- a-InGaZnO₄ model prepared by cooling at 3 K/ps, Ga atom (bonded to 5 O; to 4 O without the defect; 3.65 Å from the defect) at an O vacancy holding one H (charge -1; as H on metal; the missing O was bonded to 1 In, 1 Ga and 2 Zn; nearest metals Ga at 1.2 Å, Ga at 1.7 Å, Ga at 2.8 Å, Zn at 3.0 Å and In at 3.3 Å): r²SCAN (remark: such values missed their lab check; a learned potential made the glass; it may ionize in a larger cell; metals trap two of the electrons, and in HSE06 such forms are almost never as stable as charge +1) ⁷¹Ga C_Q 17.8 MHz, EFG tensor asymmetry 0.53